- bare GaAs (110) substrate, surface Ga atom (bonded to 3 As, and to N of the adsorbate; 0.3 Å below the adsorbate-free surface's top heavy atom; one of 2 alike) beside intact adsorbed Ti(NMe2)4, coverage 0.74 per nm²: r2SCAN+rVV10 minimum Ga–As bond length 2.43 Å, Ga-As bond length (max) 2.50 Å, Ga–N(ads) bond length 2.08 Å